{"formula": "film of TiN(100) on BaTe3(001), coincidence cell 2", "xc": "r²SCAN+rVV10 with HSE06 band edges", "remark": "this method failed a lab check: a barrier's change between two metals on one substrate", "n-type SBH [eV]": 0.149, "p-type SBH [eV]": 1.23}
{"formula": "CaSi on ZnSe(110)", "xc": "r²SCAN with HSE06 band edges", "remark": "this method failed a lab check: a barrier's change between two contacts on one III–V crystal; this method failed a lab check: a barrier's change between two nitrides or other such compounds on Si or Ge", "n-type SBH [eV]": 0.123, "p-type SBH [eV]": 2.17}
{"formula": "film of TiN(100) on BiInO3(110)", "xc": "r²SCAN+rVV10 with HSE06 band edges", "remark": "this method failed a lab check: a barrier's change between two metals on one substrate", "n-type SBH [eV]": 1.95, "p-type SBH [eV]": 1.89}
{"formula": "film of ZrB12(110) on BiI3(01-12)", "xc": "r²SCAN+rVV10 with HSE06 band edges", "remark": "this method failed a lab check: a barrier's change between two metals on one substrate", "n-type SBH [eV]": 0.674, "p-type SBH [eV]": 1.33}
{"formula": "film of Ti2O3(01-12) on Gd3NbO7(010)", "xc": "r²SCAN+rVV10 with HSE06 band edges", "remark": "this method failed a lab check: a barrier's change between two metals on one substrate; 4f levels left out", "n-type SBH [eV]": 0.678, "p-type SBH [eV]": 3.58}
{"formula": "film of hexagonal La(0001) on CuInTe2(103)", "xc": "r²SCAN+rVV10 with HSE06 band edges", "remark": "this method failed a lab check: a barrier's change between two metals on one substrate", "n-type SBH [eV]": 0.172, "p-type SBH [eV]": 0.660}
{"formula": "P213 CoSi(100) on P4/nmm LaSF(001)", "xc": "r²SCAN+rVV10 with HSE06 band edges", "remark": "this method failed a lab check: a barrier's change between two metals on one substrate", "n-type SBH [eV]": -0.00355, "p-type SBH [eV]": 2.36}
{"formula": "Tm on InAlP2(001)", "xc": "r²SCAN with HSE06 band edges", "remark": "this method failed a lab check: a barrier's change between two contacts on one III–V crystal; this method failed a lab check: a barrier's change between two nitrides or other such compounds on Si or Ge; 4f levels left out", "n-type SBH [eV]": 0.486, "p-type SBH [eV]": 1.75}
{"formula": "film of Pd(100) on Mg3Nb6O11(01-12)", "xc": "r²SCAN+rVV10 with HSE06 band edges", "remark": "this method failed a lab check: a barrier's change between two metals on one substrate", "n-type SBH [eV]": 0.689, "p-type SBH [eV]": 0.493}
{"formula": "film of Ti3SiC2(0001) on MgO(100), coincidence cell 2", "xc": "r²SCAN+rVV10 with HSE06 band edges", "remark": "this method failed a lab check: a barrier's change between two metals on one substrate", "n-type SBH [eV]": 2.20, "p-type SBH [eV]": 4.50}
{"formula": "film of TaB2(0001) on SrMg2N2(0001)", "xc": "r²SCAN+rVV10 with HSE06 band edges", "remark": "this method failed a lab check: a barrier's change between two metals on one substrate", "n-type SBH [eV]": 2.38, "p-type SBH [eV]": 0.563}
{"formula": "film of PtCoO2(01-12) on Cu3TaTe4(100), coincidence cell 2", "xc": "r²SCAN+rVV10 with HSE06 band edges", "remark": "this method failed a lab check: a barrier's change between two metals on one substrate", "n-type SBH [eV]": 0.927, "p-type SBH [eV]": 0.706}
{"formula": "film of NbAs(001) on Si3Ge(110) [diamond structure (100)]", "xc": "r²SCAN+rVV10 with HSE06 band edges", "remark": "this method failed a lab check: a barrier's change between two metals on one substrate", "n-type SBH [eV]": 0.499, "p-type SBH [eV]": 0.326}
{"formula": "film of Y2C(10-14) on monoclinic HfZrO4(001) [ferroelectric hafnia (100)]", "xc": "r²SCAN+rVV10 with HSE06 band edges", "remark": "this method failed a lab check: a barrier's change between two metals on one substrate", "n-type SBH [eV]": 1.08, "p-type SBH [eV]": 4.64}
{"formula": "monolayer ZrS3/Cu(100)", "xc": "r²SCAN+rVV10 with HSE06 band edges", "remark": "the sheet didn't stay whole; this method failed a lab check: a barrier's change between two contacts, against spectra", "n-type SBH [eV]": 0.333, "p-type SBH [eV]": 1.69}
{"formula": "Cmcm Y3Ge4(001) on P-6m2 InSe(0001)", "xc": "r²SCAN+rVV10 with HSE06 band edges", "remark": "this method failed a lab check: a barrier's change between two metals on one substrate", "n-type SBH [eV]": 0.377, "p-type SBH [eV]": 0.724}
{"formula": "film of HoMg(110) on BaMg2Bi2(0001)", "xc": "r²SCAN+rVV10 with HSE06 band edges", "remark": "this method failed a lab check: a barrier's change between two metals on one substrate; 4f levels left out", "n-type SBH [eV]": 0.123}
{"formula": "film of TmTl(110) on HfS3(001)", "xc": "r²SCAN+rVV10 with HSE06 band edges", "remark": "this method failed a lab check: a barrier's change between two metals on one substrate; 4f levels left out", "n-type SBH [eV]": 0.0825, "p-type SBH [eV]": 1.86}
{"formula": "film of SrRuO3(010) on tetragonal BaTiO3(100)", "xc": "r²SCAN+rVV10 with HSE06 band edges", "remark": "this method failed a lab check: a barrier's change between two metals on one substrate", "n-type SBH [eV]": 1.02, "p-type SBH [eV]": 2.26}
{"formula": "film of Zr(10-10) on GeS2(001), coincidence cell 2", "xc": "r²SCAN+rVV10 with HSE06 band edges", "remark": "this method failed a lab check: a barrier's change between two metals on one substrate", "n-type SBH [eV]": 1.38, "p-type SBH [eV]": 2.08}
{"formula": "TiAl(101) on LaAlO3(10−10) (rhombohedral perovskite structure)", "xc": "r²SCAN+rVV10 with HSE06 band edges", "n-type SBH [eV]": 1.31}
{"formula": "P21/c Pt5Se4(001) on C2/m Gd3BiO3(100)", "xc": "r²SCAN+rVV10 with HSE06 band edges", "remark": "this method failed a lab check: a barrier's change between two metals on one substrate; 4f levels left out", "n-type SBH [eV]": 1.03, "p-type SBH [eV]": -0.412}
{"formula": "film of Y3Ge5(011) on GaAs(100)", "xc": "r²SCAN+rVV10 with HSE06 band edges", "remark": "this method failed a lab check: a barrier's change between two metals on one substrate", "n-type SBH [eV]": 1.06, "p-type SBH [eV]": 0.245}
{"formula": "monolayer MoS2/Ni(100)", "xc": "r²SCAN+rVV10 with HSE06 band edges", "remark": "this method failed a lab check: a barrier's change between two contacts, against spectra", "n-type SBH [eV]": 0.806, "p-type SBH [eV]": 1.27}
{"formula": "amorphous Nb0.7Ge0.3O2.35 on 4H-SiC", "xc": "r²SCAN with hybrid band edges", "remark": "a learned potential made the glass; this method failed a lab check: barrier for electrons", "conduction-band edge of Nb0.7Ge0.3O2.35 above that of 4H-SiC [eV]": 0.246}
{"formula": "film of LaCu2(10-10) on PbZrO3(100)", "xc": "r²SCAN+rVV10 with HSE06 band edges", "remark": "this method failed a lab check: a barrier's change between two metals on one substrate", "n-type SBH [eV]": 0.745, "p-type SBH [eV]": 2.79}
{"formula": "film of V2AlC(0001) on tetragonal ZrO2(100), coincidence cell 2", "xc": "r²SCAN+rVV10 with HSE06 band edges", "remark": "this method failed a lab check: a barrier's change between two metals on one substrate", "n-type SBH [eV]": 1.21, "p-type SBH [eV]": 4.48}
{"formula": "film of LaRu2(100) on BaMoO4(001)", "xc": "r²SCAN+rVV10 with HSE06 band edges", "remark": "this method failed a lab check: a barrier's change between two metals on one substrate", "n-type SBH [eV]": 1.31, "p-type SBH [eV]": 4.21}
{"formula": "film of Ta(100) on CaSe(100)", "xc": "r²SCAN+rVV10 with HSE06 band edges", "remark": "this method failed a lab check: a barrier's change between two metals on one substrate", "n-type SBH [eV]": 0.275, "p-type SBH [eV]": 2.57}
{"formula": "film of bcc W(110) on perovskite CaSnO3(010), coincidence cell 3", "xc": "r²SCAN+rVV10 with HSE06 band edges", "remark": "this method failed a lab check: a barrier's change between two metals on one substrate", "n-type SBH [eV]": 0.978, "p-type SBH [eV]": 3.23}
{"formula": "film of Ti5Al2C3(0001) on Bi2S3(100)", "xc": "r²SCAN+rVV10 with HSE06 band edges", "remark": "this method failed a lab check: a barrier's change between two metals on one substrate", "n-type SBH [eV]": -0.234, "p-type SBH [eV]": 1.86}
{"formula": "film of Pd20Te7(01-12) on Cu2MgSiS4(010)", "xc": "r²SCAN+rVV10 with HSE06 band edges", "remark": "this method failed a lab check: a barrier's change between two metals on one substrate", "n-type SBH [eV]": 1.83, "p-type SBH [eV]": 1.27}